Calculated properties

| Crystal | System | Theory | Remark | Result |
|---|---|---|---|---|
| (0001)-oriented β-Si3N4 covered by OH and NH species at respective areal densities of 6.0 and 6.0 per nm² | etch step (*N)SiF3 + HF(g) + H2O(g) → *NH + H2O(g) + SiF4(g) (HF breaking the last Si-N back bond, with H2O as the proton's relay; once the site has reacted with 2 HF), 1.50 nm² cell | HSE06-D3(BJ)//r2SCAN+rVV10 | not checked against measurements; the reference surface relaxed to a lower form; the surface is metastable, as it has a lower form | net energy change from isolated reactants to isolated products -0.67 eV; reaction energy from separated reactants to adsorbed products -1.53 eV; energy required to desorb both gaseous products 0.86 eV |
| surface reaction H2O_ads → OH_ads + H_ads on Ir(211) with 14.6 × 10¹⁴ cm⁻² of preadsorbed F | 1.09 nm² cell | optB88-vdW//rev-vdW-DF2 | not checked against measurements; the layer rearranges into a lower form than its reference; the layer rearranges into a higher form than its reference, and a lower one may exist; the layer has a lower arrangement that the search missed | energy change of the surface reaction, each species adsorbed on its own 1.84 eV |